{"formula": "monoclinic Zn₄S₃Te", "sg": "Cm", "case": "As atom occupying a S lattice site (As_S) (site 5 of 6), 1 in 12", "xc": "SCAN+rVV10", "remark": "doubtful: the moment doesn't fit the electron count, so bands are partly filled on this k-mesh", "net spin magnetic moment per cell [Bohr magnetons]": 0.553, "maximum spin magnetic moment on a single atom [Bohr magnetons]": 0.132}
{"formula": "rhombohedral NbTaCN", "sg": "R3̄m", "xc": "PBEsol", "DOS near EF (about ±0.4 eV) [states/eV per atom]": 0.330}